DFT results

Compound	System	Method	Remark	ε(+3/+1) − E_VBM, GaAs [eV]
Ga vacancy near the HfO2/GaAs(110) interface	d = 3.3 Å from interface 2 into GaAs, bottom (110) face of GaAs facing HfO2, 4-fold As coordination	r2SCAN	one site in one model; one charge is only metastable; the defect moves or rebonds away from this site; not converged with the cell's size; the same calculation in HSE06 missed its lab check	-0.13